{"formula": "Si", "case": "Si–In complex (Si_i–In_Si), charge +1", "xc": "r²SCAN", "remark": "such values missed their lab check; one k-point can split like atoms by about 0.3 eV; the frozen core may make Si's shifts 10 to 20% too large", "initial-state Si 2p core-level binding energy shift relative to the pristine crystal for an atom 1.2 Å from the defect center [eV]": 1.22, "average change in silicon 2p binding energy from its perfect-crystal value for 3 atoms 2.3 Å from the defect center (initial-state approximation) [eV]": 0.50, "average change in silicon 2p binding energy from its perfect-crystal value for 3 atoms 3.4 Å from the defect center (initial-state approximation) [eV]": 0.56, "initial-state Si 2p core-level binding energy shift relative to the pristine crystal for an atom 3.7 Å from the defect center [eV]": 0.22, "initial-state ΔE_B(Si 2p), defective minus perfect crystal, for a single atom 3.9 Å from the defect centre (lower signed value of 2 site types there) [eV]": 0.35, "initial-state Si 2p core-level binding energy shift relative to the pristine crystal, averaged over 3 atoms at 3.9 Å from the defect center (higher value of 2 inequivalent site types at that distance) [eV]": 0.46}